First-principles data

## gas-phase negative ion formation via e⁻ + SiH$_{2}$FCl → SiH$_{2}$F + Cl⁻
CCSD(T)//ωB97X-D3(BJ) results
remark: not checked against measurements
reaction threshold energy from thermochemistry at 0 K: 1.37 eV

## gas-phase dissociative electron attachment e⁻ + SnH2(NMe2)2 → SnH(NMe2)2 + H⁻
r2SCAN-D4//ωB97X-D3(BJ) results
remark: not checked against measurements
reaction threshold energy from thermochemistry at 0 K: 2.01 eV

## gas-phase dissociative ionization e⁻ + SiPhCl3 → SiPhCl2 + Cl⁺ + 2 e⁻
B2GP-PLYP-D3(BJ)//ωB97X-D3(BJ) results
remark: not checked against measurements
reaction threshold energy from thermochemistry at 0 K: 17.57 eV

## electron-impact ion-pair formation from gas-phase W(OH)$_{2}$ yielding W(OH)⁺ and OH⁻
PBE0-D3(BJ)//ωB97X-D3(BJ) results
remark: not checked against measurements; a ground state's spin is unsure
reaction threshold energy from thermochemistry at 0 K: 10.87 eV

## gas-phase dissociative electron attachment e⁻ + Zr(OMe)4(CO) → Zr(OMe)4⁻ + CO
r2SCAN-D4//ωB97X-D3(BJ) results
remark: not checked against measurements
reaction threshold energy from thermochemistry at 0 K: 0.47 eV

## gas-phase dissociative electron attachment e⁻ + GeMeCl3 → GeCl3 + CH3⁻
ωB97M-V//ωB97X-D3(BJ) results
remark: not checked against measurements
reaction threshold energy from thermochemistry at 0 K: 3.29 eV

## electron-induced loss of a singly charged hydrogen cation from gas-phase Co(O)H leaving neutral CoO and 2 free electrons
CCSD(T)//ωB97X-D3(BJ) results
remark: not checked against measurements; some of this molecule's thresholds have a large triples correction
reaction threshold energy from thermochemistry at 0 K: 16.09 eV

## reaction PO$_{2}$(OH)(g) + e⁻ → PO(OH)⁺(g) + O(g) + 2e⁻
PBE0-D3(BJ)//ωB97X-D3(BJ) results
remark: not checked against measurements
reaction threshold energy from thermochemistry at 0 K: 15.72 eV